Within rev-vdW-DF2, Br/Mo(110) adlayer system with atomic Br (1.12 nm² cell) is found to have an E_form per adsorbate (mean, 8.0 nm⁻², Br2(g) reference) of -2.50 eV, an E_form per adsorbate (mean, 8.9 nm⁻², Br2(g) reference) of -2.35 eV and an E_form per adsorbate (mean, 10.7 nm⁻², Br2(g) reference) of -2.03 eV.
Cl adlayer on PtSi(011) with Si termination, indexed with b < a < c (1.58 nm² cell) was studied in r²SCAN+rVV10//rev-vdW-DF2 (remark: not checked against measurements), where its E_form per adsorbate (mean, 0.6 nm⁻², Cl2(g) reference) equals -2.70 eV, its E_form per adsorbate (mean, 2.5 nm⁻², Cl2(g) reference) equals -2.73 eV, its E_form per adsorbate (mean, 3.8 nm⁻², Cl2(g) reference) equals -2.72 eV, its E_form per adsorbate (mean, 5.1 nm⁻², Cl2(g) reference) equals -2.73 eV, its E_form per adsorbate (mean, 5.7 nm⁻², Cl2(g) reference) equals -2.55 eV and its E_form per adsorbate (mean, 6.3 nm⁻², Cl2(g) reference) equals -2.41 eV.
Within optB88-vdW//rev-vdW-DF2, layer of N adatoms on the (110) surface of NiAl with mixed Al-Ni termination (0.94 nm² cell) (remark: not checked against measurements; the surface itself rearranges) is found to have an E_form per adsorbate (mean, 6.4 nm⁻², N2(g) reference) of -0.30 eV and an E_form per adsorbate (mean, 10.7 nm⁻², N2(g) reference) of -0.27 eV.
Within r²SCAN+rVV10//rev-vdW-DF2, an atomic F adlayer on Si-terminated C49-TiSi2(021) (a < c < b) (1.36 nm² cell) (remark: not checked against measurements; the surface itself rearranges; lies above a mixture of thinner and denser layers in rev-vdW-DF2) is found to have an E_form per adsorbate (mean, 7.4 nm⁻², F2(g) reference) of -4.20 eV.
Within rev-vdW-DF2, the SiCl adlayer on Mo/Si-terminated t-MoSi2(110) (1.25 nm² cell) (remark: not checked against measurements; at best metastable in rev-vdW-DF2) is found to have a ΔE_f per adsorbate at θ = 8.8 nm⁻² (ref. SiH4(g), HCl(g), H2(g)) of -1.34 eV.
Within rev-vdW-DF2, CN-covered Si-terminated Mo5Si3(110) (1.01 nm² cell) (remark: not checked against measurements; the surface itself rearranges; at best metastable in rev-vdW-DF2; lies above a mixture of thinner and denser layers in rev-vdW-DF2) is found to have a ΔE_f per adsorbate at θ = 11.9 nm⁻² (ref. CH4(g), NH3(g), H2(g)) of 2.98 eV.
Within optB88-vdW//rev-vdW-DF2, an adlayer of atomic Br on Al-terminated γ-TiAl(110) (1.37 nm² cell) (remark: not checked against measurements) is found to have an E_form per adsorbate (mean, 0.7 nm⁻², Br2(g) reference) of -1.92 eV and an E_form per adsorbate (mean, 2.9 nm⁻², Br2(g) reference) of -1.93 eV.
Within rev-vdW-DF2, C2H5 adsorbed on Al/Sc-terminated Al3Sc(111) (1.16 nm² cell) (remark: not checked against measurements) is found to have an E_form per adsorbate (mean, 0.9 nm⁻², reference states CH4(g), H2(g)) of 0.94 eV, an E_form per adsorbate (mean, 1.7 nm⁻², reference states CH4(g), H2(g)) of 0.94 eV, an E_form per adsorbate (mean, 3.4 nm⁻², reference states CH4(g), H2(g)) of 0.96 eV, an E_form per adsorbate (mean, 5.2 nm⁻², reference states CH4(g), H2(g)) of 1.11 eV, an E_form per adsorbate (mean, 6.0 nm⁻², reference states CH4(g), H2(g)) of 1.21 eV and an E_form per adsorbate (mean, 6.9 nm⁻², reference states CH4(g), H2(g)) of 1.30 eV.
Within rev-vdW-DF2, Cp-covered Ru(10-15) (1.69 nm² cell) (remark: not checked against measurements) is found to have an E_form per adsorbate (mean, 4.1 nm⁻², reference states CH4(g), H2(g)) of 4.40 eV.
the H/ZrSi2(021) adatom layer (Si-terminated substrate, axes c < a < b) (0.92 nm² cell) was studied in RPBE//rev-vdW-DF2 (remark: not checked against measurements; the surface itself rearranges), where its E_form per adsorbate (mean, 10.9 nm⁻², H2(g) reference) equals -0.10 eV, its E_form per adsorbate (mean, 15.3 nm⁻², H2(g) reference) equals -0.05 eV and its E_form per adsorbate (mean, 22.9 nm⁻², H2(g) reference) equals 0.06 eV.
N(CH3)2/IrSi(011), Si-terminated (axes b < a < c) (1.57 nm² cell) was studied in rev-vdW-DF2 (remark: not checked against measurements; a forced packing, past saturation), where its ΔE_f per adsorbate at θ = 5.7 nm⁻² (ref. CH4(g), NH3(g), H2(g)) equals 1.29 eV.
NH-covered Si-terminated NbSi2(10-12) (1.53 nm² cell) was studied in rev-vdW-DF2 (remark: not checked against measurements; the surface itself rearranges; lies above a mixture of thinner and denser layers in rev-vdW-DF2), where its E_form per adsorbate (mean, 11.7 nm⁻², reference states NH3(g), H2(g)) equals -0.55 eV.
Within RPBE//rev-vdW-DF2, an adlayer of acac on Si-terminated CoSi2(111) (1.12 nm² cell, acac: acetylacetonate) (remark: not checked against measurements; the surface itself rearranges) is found to have a ΔE_f per adsorbate at θ = 3.6 nm⁻² (ref. CH4(g), H2O(g), H2(g)) of 6.93 eV.
an adlayer of EtCp on Ni-terminated δ-Ni2Si(100) (axes b < a < c) (1.05 nm² cell) was studied in r²SCAN+rVV10//rev-vdW-DF2 (remark: not checked against measurements), where its E_form per adsorbate (mean, 1.0 nm⁻², reference states CH4(g), H2(g)) equals 6.09 eV, its E_form per adsorbate (mean, 1.9 nm⁻², reference states CH4(g), H2(g)) equals 6.18 eV, its E_form per adsorbate (mean, 2.9 nm⁻², reference states CH4(g), H2(g)) equals 6.76 eV, its E_form per adsorbate (mean, 3.8 nm⁻², reference states CH4(g), H2(g)) equals 7.16 eV and its E_form per adsorbate (mean, 4.8 nm⁻², reference states CH4(g), H2(g)) equals 7.61 eV.
Within RPBE//rev-vdW-DF2, NH* on Co(0001) (0.85 nm² cell) (remark: not checked against measurements) is found to have an E_form per adsorbate (mean, 15.3 nm⁻², reference states NH3(g), H2(g)) of 0.96 eV, an E_form per adsorbate (mean, 16.5 nm⁻², reference states NH3(g), H2(g)) of 1.13 eV and an E_form per adsorbate (mean, 18.8 nm⁻², reference states NH3(g), H2(g)) of 1.40 eV.
Within r²SCAN+rVV10//rev-vdW-DF2, CHC* on Cu(111) (0.9 nm² cell) (remark: at best metastable in rev-vdW-DF2) is found to have an E_form per adsorbate (mean, 10.0 nm⁻², reference states CH4(g), H2(g)) of 4.59 eV.
CHC* on W(110) (1.14 nm² cell) was studied in optB88-vdW//rev-vdW-DF2 (remark: a forced packing, past saturation), where its E_form per adsorbate (mean, 7.9 nm⁻², reference states CH4(g), H2(g)) equals 1.80 eV.
SiCl* on Ni(111) (0.85 nm² cell) was studied in rev-vdW-DF2 (remark: not checked against measurements), where its ΔE_f per adsorbate at θ = 1.2 nm⁻² (ref. SiH4(g), HCl(g), H2(g)) equals -2.25 eV, its ΔE_f per adsorbate at θ = 3.5 nm⁻² (ref. SiH4(g), HCl(g), H2(g)) equals -2.26 eV, its ΔE_f per adsorbate at θ = 4.7 nm⁻² (ref. SiH4(g), HCl(g), H2(g)) equals -2.28 eV, its ΔE_f per adsorbate at θ = 5.9 nm⁻² (ref. SiH4(g), HCl(g), H2(g)) equals -2.27 eV, its ΔE_f per adsorbate at θ = 7.1 nm⁻² (ref. SiH4(g), HCl(g), H2(g)) equals -2.26 eV and its ΔE_f per adsorbate at θ = 8.3 nm⁻² (ref. SiH4(g), HCl(g), H2(g)) equals -2.23 eV.
Within optB88-vdW//rev-vdW-DF2, OH* on Ir(111) (1.03 nm² cell) (remark: at best metastable in rev-vdW-DF2; lies above a mixture of thinner and denser layers in rev-vdW-DF2) is found to have an E_form per adsorbate (mean, 3.9 nm⁻², reference states H2O(g), H2(g)) of -0.02 eV and an E_form per adsorbate (mean, 9.7 nm⁻², reference states H2O(g), H2(g)) of -0.05 eV.
the (110) facet of CsCl-type RuSi, Ru/Si-terminated, with adsorbed OH (0.97 nm² cell) was studied in optB88-vdW//rev-vdW-DF2 (remark: not checked against measurements; at best metastable in rev-vdW-DF2; lies above a mixture of thinner and denser layers in rev-vdW-DF2), where its E_form per adsorbate (mean, 12.3 nm⁻², reference states H2O(g), H2(g)) equals -0.43 eV.
an adlayer of atomic Mo on Mo/N-terminated β-Mo2N(001) (1.08 nm² cell) was studied in optB88-vdW//rev-vdW-DF2 (remark: not checked against measurements; the surface itself rearranges; lies above a mixture of thinner and denser layers in rev-vdW-DF2), where its E_f per adsorbate at 7.4 nm⁻² (average, referenced to bulk Mo) equals 0.96 eV.
Within r²SCAN+rVV10//rev-vdW-DF2, an adsorbate layer of SiCl on Si-terminated RhSi(011) with the MnP structure (axes c > a > b) (1.58 nm² cell) (remark: not checked against measurements; at best metastable in rev-vdW-DF2) is found to have a ΔE_f per adsorbate at θ = 11.4 nm⁻² (ref. SiH4(g), HCl(g), H2(g)) of -1.11 eV.
Within r²SCAN+rVV10//rev-vdW-DF2, W adlayer on the Si-terminated t-WSi2(112) surface (1.24 nm² cell) (remark: not checked against measurements) is found to have an E_f per adsorbate at 0.8 nm⁻² (average, referenced to bulk W) of 1.53 eV, an E_f per adsorbate at 17.7 nm⁻² (average, referenced to bulk W) of 0.97 eV and an E_f per adsorbate at 19.3 nm⁻² (average, referenced to bulk W) of 1.02 eV.
an adlayer of NiCp on Ni/Si-terminated NiSi(111) (1.54 nm² cell) was studied in optB88-vdW//rev-vdW-DF2 (remark: not checked against measurements; at best metastable in rev-vdW-DF2; a forced packing, past saturation; lies above a mixture of thinner and denser layers in rev-vdW-DF2), where its adlayer formation energy per adsorbate at 4.5/nm², with bulk Ni, gaseous CH4 and gaseous H2 as reference states equals 5.11 eV.